Computed values

diamond cubic Si (Fd-3m), interstitial Ti, charge 0, spin 1, about C3v symmetry, nucleus: Ti with 10 Si at 2.43 to 2.78 Å, part of the defect and with the most spin by PBEsol on HSE06 geometries (remark: the ground state is unsure) => net spin on the atom (in its Voronoi cell) 0.722 electrons
polar orthorhombic HfO2 (Pca21), silicon-silicon pair (Si_Hf–Si_Hf), charge +1, spin 1/2, about C1 symmetry, nucleus: Si with 5 O at 1.69 to 1.81 Å, part of the defect, 1.81 Å from the atom with the most spin by r²SCAN on HSE06 geometries (remark: a lower, rearranged state exists; the electron may be partly the host's own) => net spin on the atom (in its Voronoi cell) -0.014 electrons